DFT results

1. BeGeF6 (R-3): r2SCAN+U formation energy -2.88 eV/atom
2. Rh5Zn2In33Ga4 (P4): r²SCAN calculated E_g 0.00 eV
3. CsRbS (P4/nmm): a fit to the RPA's screening (on r2SCAN's bands) reciprocal screening length 1.17 Å⁻¹
4. RhPdAs (P-62m): PBE formation energy -0.44 eV/atom